1. ordered Sn$_{0.125}$Si$_{0.875}$C (space group R3m): PET-OMat-S (machine-learned potential) formation energy -0.06 eV/atom